Simulation summary

crystal; symmetry; system; method; theoretical band gap [eV]
MoTe4Br; P-1; two-dimensional crystal, 1 layer; r²SCAN+D3(BJ); 1.3